Calculated properties

r2SCAN+rVV10 run on C4H4BrKN2O3 [P21/c, monoclinic] finished: electron density of states mass = 6.4 m_e, effective density of conduction states at 300 K = 4.1e+20 per cm³, distance to the next conduction band = 0.00 eV, hole mass = 28 m_e, hole density of states mass = 18 m_e, effective density of valence states at 300 K = 1.9e+21 per cm³
r2SCAN run on TcZn2CaN4 [Pmn21, orthorhombic] finished: electron density of states mass = 6.4 m_e, effective density of conduction states at 300 K = 4.1e+20 per cm³, distance to the next conduction band of its spin = 0.00 eV, hole mass = 1.7 m_e, hole density of states mass = 4.1 m_e, effective density of valence states at 300 K = 2.1e+20 per cm³
r2SCAN+rVV10 run on C18H17BrN2O2 [P21, monoclinic] finished: electron density of states mass = 5.0 m_e, effective density of conduction states at 300 K = 2.8e+20 per cm³, distance to the next conduction band = 0.00 eV, hole mass = 9.7 m_e, hole density of states mass = 6.2 m_e, effective density of valence states at 300 K = 3.9e+20 per cm³
r2SCAN run on ScCaF5 [C2/c, monoclinic] finished: electron density of states mass = 24 m_e, effective density of conduction states at 300 K = 3e+21 per cm³, distance to the next conduction band = 0.00 eV, hole mass = 7.7 m_e, hole density of states mass = 7.2 m_e, effective density of valence states at 300 K = 4.9e+20 per cm³
r2SCAN+U run on BaMo2F8 [Immm] finished: electron density of states mass = 2.6 m_e, effective density of conduction states at 300 K = 1.1e+20 per cm³, distance to the next conduction band of its spin = 0.08 eV, hole mass = 40 m_e, hole density of states mass = 15 m_e, effective density of valence states at 300 K = 1.5e+21 per cm³
r2SCAN+rVV10 run on K2SnAs2 [Ibam] finished: electron density of states mass = 1.8 m_e, effective density of conduction states at 300 K = 6.2e+19 per cm³, distance to the next conduction band = 0.38 eV, hole mass = 1.7 m_e, hole density of states mass = 2.7 m_e, effective density of valence states at 300 K = 1.1e+20 per cm³
r2SCAN run on MgCd2UO6 [P21/c] finished: electron density of states mass = 26 m_e, effective density of conduction states at 300 K = 3.3e+21 per cm³, distance to the next conduction band = 0.00 eV, hole mass = 1.8 m_e, hole density of states mass = 2.0 m_e, effective density of valence states at 300 K = 6.9e+19 per cm³
r2SCAN run on Cu5Se4O12Cl2 [P21/c, monoclinic] finished: electron density of states mass = 13 m_e, effective density of conduction states at 300 K = 1.2e+21 per cm³, distance to the next conduction band of its spin = 0.00 eV, hole mass = 30 m_e, hole density of states mass = 13 m_e, effective density of valence states at 300 K = 1.2e+21 per cm³
r2SCAN+rVV10 run on C10H16O5 [P21, monoclinic] finished: electron density of states mass = 14 m_e, effective density of conduction states at 300 K = 1.3e+21 per cm³, distance to the next conduction band = 0.00 eV, hole mass = 19 m_e, hole density of states mass = 12 m_e, effective density of valence states at 300 K = 1e+21 per cm³
r2SCAN+rVV10 run on KCdBr2F [P21/m] finished: electron density of states mass = 0.41 m_e, effective density of conduction states at 300 K = 6.6e+18 per cm³, distance to the next conduction band = 0.90 eV, hole mass = 1.6 m_e, hole density of states mass = 4.3 m_e, effective density of valence states at 300 K = 2.3e+20 per cm³
r2SCAN+U run on CoGdTeO6 [P-31c, trigonal] finished: electron density of states mass = 9.7 m_e, effective density of conduction states at 300 K = 7.5e+20 per cm³, distance to the next conduction band of its spin = 0.00 eV, distance to the conduction bottom of the other spin = 0.04 eV, hole mass = 7.8 m_e, hole density of states mass = 14 m_e
r2SCAN+rVV10 run on C8H3Cl3N2O2 [P-1, triclinic] finished: electron density of states mass = 5.6 m_e, effective density of conduction states at 300 K = 3.4e+20 per cm³, distance to the next conduction band = 0.02 eV, hole mass = 2.8 m_e, hole density of states mass = 3.7 m_e, effective density of valence states at 300 K = 1.8e+20 per cm³
r2SCAN+U+rVV10 run on VCaCs2Br6 [R-3m, rhombohedral] finished: electron density of states mass = 8.3 m_e, effective density of conduction states at 300 K = 6e+20 per cm³, distance to the next conduction band of its spin = 0.00 eV, hole mass = 20 m_e, hole density of states mass = 8.5 m_e, effective density of valence states at 300 K = 6.2e+20 per cm³
r2SCAN run on Ca3ScRhO6 [R-3c] finished: electron density of states mass = 15 m_e, effective density of conduction states at 300 K = 1.5e+21 per cm³, distance to the next conduction band = 0.00 eV, hole mass = 2.2 m_e, hole density of states mass = 2.3 m_e, effective density of valence states at 300 K = 8.9e+19 per cm³
r2SCAN+U run on K2VF5·H2O [C2/c] finished: electron density of states mass = 19 m_e, effective density of conduction states at 300 K = 2.1e+21 per cm³, distance to the next conduction band of its spin = 0.00 eV, distance to the conduction bottom of the other spin = 1.25 eV, hole density of states mass = 17 m_e, effective density of valence states at 300 K = 1.7e+21 per cm³
r2SCAN run on CmO(OH) [P21/m, monoclinic] finished: electron density of states mass = 0.45 m_e, effective density of conduction states at 300 K = 7.7e+18 per cm³, distance to the next conduction band of its spin = 0.95 eV, hole mass = 7.8 m_e, hole density of states mass = 26 m_e, effective density of valence states at 300 K = 3.4e+21 per cm³
r2SCAN+rVV10 run on RbPuSe4 [P4/nbm] finished: electron density of states mass = 9.6 m_e, effective density of conduction states at 300 K = 7.5e+20 per cm³, distance to the next conduction band of its spin = 0.00 eV, hole mass = 8.3 m_e, hole density of states mass = 9.9 m_e, effective density of valence states at 300 K = 7.9e+20 per cm³
r2SCAN+rVV10 run on CsTl2Zn2Cl7 [R32] finished: electron density of states mass = 2.8 m_e, effective density of conduction states at 300 K = 1.2e+20 per cm³, distance to the next conduction band = 1.01 eV, hole mass = 3.6 m_e, hole density of states mass = 3.2 m_e, effective density of valence states at 300 K = 1.4e+20 per cm³
r2SCAN+rVV10 run on Fr2TeBr4Cl2 [I4/mmm, tetragonal] finished: electron density of states mass = 1.3 m_e, effective density of conduction states at 300 K = 3.9e+19 per cm³, distance to the next conduction band = 0.93 eV, hole mass = 1.5 m_e, hole density of states mass = 3.4 m_e, effective density of valence states at 300 K = 1.6e+20 per cm³
r2SCAN+rVV10 run on Ac2PmTl3S6 [C2/m, monoclinic] finished: electron density of states mass = 3.3 m_e, effective density of conduction states at 300 K = 1.5e+20 per cm³, distance to the next conduction band = 0.06 eV, hole mass = 0.41 m_e, hole density of states mass = 0.41 m_e, effective density of valence states at 300 K = 6.7e+18 per cm³
r2SCAN+rVV10 run on HgBiCsBr6 [P312, trigonal] finished: electron density of states mass = 0.91 m_e, effective density of conduction states at 300 K = 2.2e+19 per cm³, distance to the next conduction band = 1.15 eV, hole mass = 21 m_e, hole density of states mass = 19 m_e, effective density of valence states at 300 K = 2e+21 per cm³
r2SCAN run on double perovskite TaAlCa2O6 finished: electron density of states mass = 2.1 m_e, effective density of conduction states at 300 K = 7.6e+19 per cm³, distance to the next conduction band = 0.01 eV, hole mass = 4.0 m_e, hole density of states mass = 11 m_e, effective density of valence states at 300 K = 8.7e+20 per cm³
r2SCAN+rVV10 run on PuPbAg2Cl8 [P-1, triclinic] finished: electron density of states mass = 12 m_e, effective density of conduction states at 300 K = 1.1e+21 per cm³, distance to the next conduction band of its spin = 0.22 eV, distance to the conduction bottom of the other spin = 1.30 eV, hole mass = 1.6 m_e, hole density of states mass = 4.3 m_e
r2SCAN+U run on VOF [Pnma, orthorhombic] finished: electron density of states mass = 2.6 m_e, effective density of conduction states at 300 K = 1e+20 per cm³, distance to the next conduction band of its spin = 0.44 eV, distance to the conduction bottom of the other spin = 1.29 eV, hole mass = 5.1 m_e, hole density of states mass = 5.2 m_e
r2SCAN run on ScCuOS [R-3m, rhombohedral] finished: electron density of states mass = 4.2 m_e, effective density of conduction states at 300 K = 2.2e+20 per cm³, distance to the next conduction band = 0.74 eV, hole mass = 1.3 m_e, hole density of states mass = 2.7 m_e, effective density of valence states at 300 K = 1.1e+20 per cm³
r2SCAN run on GeO2 [C2/m] finished: electron density of states mass = 0.30 m_e, effective density of conduction states at 300 K = 4.1e+18 per cm³, distance to the next conduction band = 2.83 eV, hole mass = 2.9 m_e, hole density of states mass = 4.2 m_e, effective density of valence states at 300 K = 2.1e+20 per cm³
r2SCAN run on ZrAg2CaF8 [I-4, tetragonal] finished: electron density of states mass = 0.65 m_e, effective density of conduction states at 300 K = 1.3e+19 per cm³, distance to the next conduction band = 1.23 eV, hole mass = 8.4 m_e, hole density of states mass = 8.7 m_e, effective density of valence states at 300 K = 6.5e+20 per cm³
r2SCAN+rVV10 run on C12H11ClN2O [P21, monoclinic] finished: electron density of states mass = 18 m_e, effective density of conduction states at 300 K = 1.9e+21 per cm³, distance to the next conduction band = 0.00 eV, hole mass = 9.1 m_e, hole density of states mass = 7.6 m_e, effective density of valence states at 300 K = 5.3e+20 per cm³
r2SCAN+rVV10 run on BiLaK2S4 [P2/m, monoclinic] finished: electron density of states mass = 0.76 m_e, effective density of conduction states at 300 K = 1.7e+19 per cm³, distance to the next conduction band = 0.62 eV, hole mass = 1.3 m_e, hole density of states mass = 4.1 m_e, effective density of valence states at 300 K = 2e+20 per cm³
r2SCAN run on Si [Imma, orthorhombic] finished: electron density of states mass = 1.1 m_e, effective density of conduction states at 300 K = 2.9e+19 per cm³, distance to the next conduction band = 0.31 eV, hole mass = 0.39 m_e, hole density of states mass = 0.56 m_e, effective density of valence states at 300 K = 1.1e+19 per cm³ [experimental value: Si (Fd-3m): hole mass 0.537 m_e]
r2SCAN+rVV10 run on C12H13CuNO3 [P-1, triclinic] finished: electron density of states mass = 24 m_e, effective density of conduction states at 300 K = 3e+21 per cm³, distance to the next conduction band of its spin = 1.11 eV, hole mass = 6.4 m_e, hole density of states mass = 9.0 m_e, effective density of valence states at 300 K = 6.8e+20 per cm³
r2SCAN run on MgNaP [P4/nmm, tetragonal] finished: electron density of states mass = 0.64 m_e, effective density of conduction states at 300 K = 1.3e+19 per cm³, distance to the next conduction band = 0.00 eV, hole mass = 0.81 m_e, hole density of states mass = 3.4 m_e, effective density of valence states at 300 K = 1.6e+20 per cm³